Simulation summary

formula, symmetry, functional, Ag–neighbour distance averaged over the 3 closest atoms [Å]
Ca4Pd2CuAgP4, Imm2, r²SCAN, 2.451